Compound; Symmetry; Theory; Bulk modulus [GPa]
ordered Cs0.5K1.5S; P-4m2, tetragonal; GGA-PBEsol; 19
AuInBi; P63mc, hexagonal; GGA-PBEsol; 64
BaCu4P2; Cmmm, orthorhombic; MACE-MPA-0 (machine-learned potential); 64
CaPd2Sn; R-3m, rhombohedral; GGA-PBEsol; 50